Calculated properties

Calculations on Fe$_5$GaSn$_2$ (space group Cmmm) with SevenNet-l3i5 (machine-learned potential) (remark: doubtful: it relaxed to a cell whose proportions differ from the given one's by over 8%) yield an atomic volume of 14.3 A^3/atom.
Calculations on a Bi-on-Sb substitution in ordered LaAs$_{0.5}$Sb$_{0.5}$ (space group R$\bar{3}$m) (sublattice concentration 1/7) with HSE06 yield an electronic DOS in a window of about ±0.4 eV centered on the Fermi energy of 0.088 states/eV per atom.